At the r²SCAN+rVV10 on r²SCAN geometries level, the recoil ejection of AlCl2 from the surface of initially clean Al(111) with 7.3 Cl atoms added per nm² (0.83 nm² cell, 0 K, initial velocity along the outward normal given to the whole AlCl2 unit, which is anchored by 2 Al-Cl bonds and whose Al sits 2.07 Å below the top atom) (remark: the same calculation in r2SCAN missed its lab check on differences between elements' cohesive energies) shows an unrelaxed removal energy of neutral AlCl$_{2}$ (all atoms fixed) of 4.44 eV.
At the LDA level, Al,Cl-codoped polar orthorhombic ZrO$_{2}$ (Pca2₁) with Al on 3.12% of cation sites and Cl on 1.56% of anion sites (zero stress, single Zr$_{31}$AlO$_{63}$Cl SQS, homogeneous polarization switching via the tetragonal phase) (remark: not checked against measurements) shows a ferroelectric switching barrier of 33.2 meV per formula unit, a total energy change on polarization reversal with the dopant configuration frozen of 26.5 meV per formula unit and a half of the polarisation reversal 2P_s along the c-axis of 48.4 μC/cm².
At the r²SCAN (VASP) level, Ti substituting for B at the (111) coherent twin boundary in BAs (F$\bar{4}$3m) (rotational twin, charge state +1) shows a Bader charge of Ti at the site nearest the fault plane of 1.4 e, a d$_{min}$(Ti–As) at the site closest to the fault plane of 2.324 Å, a Ti off-site displacement (site nearest the fault plane) of 0.98 Å, a QTAIM charge of Ti at a site remote from the fault of 1.4 e, a shortest Ti–As bond length far from the fault of 2.329 Å and an off-center displacement of Ti far from the fault of 0.92 Å.
According to optB86b-vdW on r²SCAN geometries, Ca migration by the vacancy mechanism in ScAl (Pm-3m) (on Sc's site, paired with a vacancy of Sc, rich limits set by the pure elements or spontaneous vacancies, ignoring other compounds) (remark: the same calculation in r2SCAN missed its lab check; the whole cell distorts, so it may depend on the cell's size; an upper bound; diffusion in real samples may be far faster) has a diffusion activation energy at the equilibrium vacancy concentration under Sc-rich conditions of 2.73 eV and a diffusion activation energy at the equilibrium vacancy concentration under Al-rich conditions of 1.78 eV.
According to r2SCAN, Pd$_{2}$Al$_{3}$ (P$\bar{3}$m1) (D5₁₃ lattice, pulled along [10$\bar{1}$0], other five stress components held at zero) has a transverse strain ε_[$\bar{1}$2$\bar{1}$0] under an applied tensile strain of 1% of -0.3 %, a transverse strain ε_[$\bar{1}$2$\bar{1}$0] under an applied tensile strain of 2.5% of -0.9 %, a transverse strain ε_[$\bar{1}$2$\bar{1}$0] under an applied tensile strain of 5% of -1.9 %, a transverse strain ε_[$\bar{1}$2$\bar{1}$0] under an applied tensile strain of 7.5% of -2.9 %, a transverse strain ε_[$\bar{1}$2$\bar{1}$0] under an applied tensile strain of 10% of -4.0 % and a transverse strain ε_[$\bar{1}$2$\bar{1}$0] under an applied tensile strain of 12.5% of -5.1 %.
At the HSE06-D3(BJ)//r²SCAN+rVV10 level, the reaction O-H* + Ga(NMe2)3 → O-Ga(NMe2)2* + HNMe2 (first ligand exchange) on hydroxyl-terminated β-Ga$_{2}$O$_{3}$(010), 5.8 terminal OH and 5.8 bridging OH per nm² (surface supercell of 1.37 nm²) (remark: not checked against measurements; other bonds change too) shows a product-complex energy relative to the separated reactants (products adsorbed, not yet desorbed) of -1.71 eV.
According to r²SCAN+rVV10, antipolar orthorhombic (Pbca) Hf0.5Zr0.5O2 with Ce on 12.5% of the cation sites (clamped to the polar phase's (111) plane at +2% biaxial strain, in its own lowest orientation, one quasi-random Hf14Zr14Ce4O64 cell) (remark: not checked against measurements) has a film energy relative to the polar orthorhombic phase (Pca2_1) film of 2.8 meV per formula unit.
At the r²SCAN on HSE06 geometries level, an O vacancy paired with Mg replacing Hf in ordered Hf$_{0.5}$Zr$_{0.5}$O$_{2}$ (Pc) (polar orthorhombic phase, Hf and Zr in alternate (001) planes, charge -1, spin 1/2, on the O site with 2 Hf and 1 Zr at a mean 2.11 Å, about C1 symmetry, nucleus: O with 1 Hf at 2.01 Å, 1 Zr at 2.10 Å and 1 Mg at 2.12 Å, 3.14 Å from the atom with the most spin) shows a ¹⁷O NQCC of 0.80 MHz and a local spin population from Voronoi analysis of 0.041 electrons.
At the harmonic transition-state theory on optB88-vdW//rev-vdW-DF2 level, the reaction RuCp2* → Ru(Cp)* + (Cp)* on Ru(0001) precovered with 3.8 CO per nm² (A = 1.59 nm²) (remark: the same calculation in rev-vdW-DF2 missed its lab check on clean surfaces' barriers; any barrier to entering the layer is left out; the saddle is mainly another motion than the bond's breaking; may be too fast, as any rise to the separated fragments isn't counted) shows a base-10 logarithm of the reaction probability per incident gas molecule at 300 °C, if not blocked by the layer of -2.6.
At the binary-encounter-Bethe (BEB) theory on G0W0 levels//ωB97X-D3(BJ) level, gaseous MgCl(NCO) (name: chloro(isocyanato)magnesium) (remark: not checked against measurements) shows an electron-impact ionisation rate coefficient for Maxwellian electrons at kT = 2 eV of 2e-16 m³/s, an electron-impact ionisation rate coefficient for Maxwellian electrons at kT = 3 eV of 1.9e-15 m³/s, an electron-impact ionisation rate coefficient for Maxwellian electrons at kT = 5 eV of 1.3e-14 m³/s and an electron-impact ionisation rate coefficient for Maxwellian electrons at kT = 10 eV of 7.2e-14 m³/s.
According to G0W0@ωB97X-D3(BJ)//ωB97X-D3(BJ), gaseous WO2(OiPr)2 (name: diisopropoxodioxotungsten) (remark: not checked against measurements) has an ionization energy of occupied level 1, counted from the highest, degenerate levels grouped of 10.7 eV, an ionization energy of occupied level 2, counted from the highest, degenerate levels grouped of 11.1 eV, an ionization energy of occupied level 3, counted from the highest, degenerate levels grouped of 11.5 eV, an ionization energy of occupied level 4, counted from the highest, degenerate levels grouped of 11.8 eV, an ionization energy of occupied level 5, counted from the highest, degenerate levels grouped of 12.6 eV and an ionization energy of occupied level 6, counted from the highest, degenerate levels grouped of 13.1 eV.
At the PBE0-D3(BJ) on r²SCAN+rVV10 geometries level, the reaction Zr-O + NH3 → Zr-NH2 + H-O of one molecule with one Zr-O bond in glassy Zr$_{2}$Al$_{2}$O$_{7}$ (one representative bond of length 2.17 Å between the attacked Zr (bound to 8 O) and the departing O (bound to 1 Al and 2 Zr, at 97° and 112° to the bond)) (remark: not checked against measurements; a learned potential made the glass; other bonds change too; the search is unsure in glasses with a metal) shows a reactant complex energy with respect to the isolated molecule and the empty glass of 1.12 eV.
According to RPBE, O replacing N paired with O replacing N in h-BN (P6$_{3}$/mmc) (in the 0 charge state, C1 point group, lattice fixed at experiment) has a ⟨d(O–B)⟩ (2 neighbors, defect O with the larger minimum O–B distance) of 1.390 Å and an avg. O–B separation (2 B neighbours, O of the defect nearer to its closest B) of 1.397 Å.
At the r²SCAN-D4/SMD//B3LYP-D4 level, NH$_{2}$O⁻-induced Si–Si bond breaking in water at a Si(OH)-Si vertex of the H-passivated Si10 cage mimicking Si(111) (3 additional explicit water molecules, 1 M etchant, associative mechanism) (remark: this method missed its lab check; no saddle was found, so a constrained structure stands in for it) shows a relative Gibbs energy of TS2 (Si-Si cleavage, 25 °C, separated reactants = 0) of 20.0 kJ/mol.
At the HSE06 level, arsenic vacancy (V_As) in the vicinity of the Al$_{2}$O$_{3}$/In$_{0.5}$Ga$_{0.5}$As(110) interface (0.6 Å into the In0.5Ga0.5As from interface 1, the upper (110) face of In0.5Ga0.5As against Al2O3, at a site bonded to 1 Al + 2 Ga + 1 In) (remark: one site in one model; one charge is only metastable; this method missed its lab check) shows an ε(+1/0) − E$_{VBM}$, In$_{0.5}$Ga$_{0.5}$As of 0.53 eV, a conduction band minimum of In$_{0.5}$Ga$_{0.5}$As minus the (+1/0) charge transition level of -0.01 eV, a +1/0 trap level above the valence band edge of amorphous Al$_{2}$O$_{3}$ of 4.64 eV and a trap depth below the conduction band of amorphous Al$_{2}$O$_{3}$, +1/0 transition of 0.80 eV.
At the rev-vdW-DF2 level, O absorbed interstitially just under the (111) surface of Pt (O coverage 14.8 atoms/nm² (7 per cell), most weakly bound atom at its most stable site 2.15–4.3 Å below the surface, the rest staying adsorbed) (remark: metastable, as a structure with a displaced host atom lies lower) shows an O local vibrational mode (LVM) frequency, lowest of three, host frozen of 514 cm^-1, a wavenumber ν̃ of the second highest of three localised oxygen vibrations in a static lattice of 519 cm^-1 and an O vibrational frequency (highest of three modes, frozen lattice) of 526 cm^-1.
At the PBE0-D3(BJ)/SMD//B3LYP-D4 level, breaking of the Si-N bond of SiF$_{2}$-NH in the cyclic cluster SiF$_{2}$NH(SiH$_{2}$NH)$_{3}$ (Si3N4 model) by the F⁻ anion in aqueous medium (3 additional explicit water molecules, 1 M etchant, associative mechanism) (remark: this method missed its lab check) shows a reactant-complex free energy at 25 °C, referenced to the free reactants of 22.8 kJ/mol, a ΔG‡(TS1) vs. separated reactants (Si–O formation + H transfer, 25 °C) of 56.5 kJ/mol, a ΔG(INT1, adduct) at 25 °C relative to separated reactants of 32.8 kJ/mol, a ΔG of TS2 vs. separated reactants (H transfer, 25 °C) of 48.2 kJ/mol, a free energy of intermediate 2 (an adduct) with respect to the isolated reactants at 25 °C of 18.3 kJ/mol and an Int3 adduct free energy vs. free reactants (25 °C) of 18.1 kJ/mol.
At the rev-vdW-DF2 level, the surface reaction NiCl$_{2}$_ads + H_ads → NiCl_ads + HCl_ads on Al-terminated Ni$_{2}$Al$_{3}$(10$\bar{1}$1) (remark: the saddle is only one stage's, and another may be higher; DFT didn't follow the whole path) shows a length of the breaking Ni-Cl bond in the transition state of 3.34 Å, a Cl-H bond length in the transition state (forming bond) of 1.30 Å, a rigid-slab imaginary frequency at the first-order saddle point, given as a positive number of 31 cm^-1, a net Bader charge of the adsorbate at the transition state of -2.24 e and a change in forward activation energy on including zero-point energy of 0.01 eV.
At the rev-vdW-DF2 level, the elementary step SiHCl$_{3}$* → SiHCl$_{2}$* + Cl* on the Si termination of tetragonal WSi$_{2}$(112) at 6.4 nm⁻² Br precoverage (A = 1.24 nm²) (remark: not checked against measurements; the surface itself rearranges; the layer rearranges into a higher form than its reference, and a lower one may exist; the layer has a lower arrangement that the search missed) shows an energy of reaction with all species adsorbed separately of 0.35 eV.
At the rev-vdW-DF2 level, atomic Co adsorbed on Al/Co-terminated CoAl(110) precovered with 4.4 AlCl per nm² (A = 0.91 nm²) (remark: this method missed its lab check on clean surfaces) shows a ΔE$_{f}$ (reference: Co(s)) of 0.50 eV.
According to binary-encounter-Bethe (BEB) theory on G0W0 levels//ωB97X-D3(BJ), gaseous SCl2 (name: sulfur dichloride) (remark: this method missed its lab check) has a maximum total electron ionization cross section σ$_{max}$ of 10.4 Å².
At the HSE06-D3(BJ)//r²SCAN+rVV10 level, the reaction O-Al(iBu)2* + NH3 → O-Al(iBu)(NH2)* + isobutane (co-reactant's ligand exchange; following O-H* + Al(iBu)3 → O-Al(iBu)2* + isobutane; the grafted Al is bonded to one O and one OH of the surface) on α-cristobalite SiO2(101) with 4.9 single silanols per nm² (1.63 nm² cell) (remark: not checked against measurements; includes a rearrangement of the surface) shows a pre-reaction adsorption energy (negative = energetically favorable) of -1.19 eV.
At the r²SCAN ΔSCF on r²SCAN+rVV10 geometries level, a surface In atom (bonded to 5 O, and to O of the adsorbate; 1.4 Å below the adsorbate-free surface's top heavy atom) beside reacted acetylacetone (enol) (split into C5H7O2 (on In) and H (on O)) on hydroxylated bixbyite In$_{2}$O$_{3}$(111) surface with 3.4 bridging OH groups per nm² (coverage = 0.56/nm2) (remark: its calibration, in a metal, may not carry over; other products may be lower) shows an In 3d5/2 core ionization energy (relative to the vacuum level of the surface with no adsorbate, calibrated using one experimental peak) of 448.36 eV.
At the harmonic transition-state theory on optB88-vdW//rev-vdW-DF2 level, the elementary step CH$_{3}$CH$_{2}$CCHCCHCH* → CH$_{3}$CHCCHCCHCH* + H* at the Co/Si-terminated (110) surface of CoSi$_{2}$ (remark: the same calculation in rev-vdW-DF2 missed its lab check on barriers) shows a log10 of the forward rate coefficient in s⁻¹ at 200 °C of 7.8, a log10 of the forward rate coefficient in s⁻¹ at 300 °C of 8.6, a log10 of the forward rate coefficient in s⁻¹ at 400 °C of 9.2 and a 300 °C reverse rate constant per site at unit coverages, log10(k/s⁻¹) of 9.2.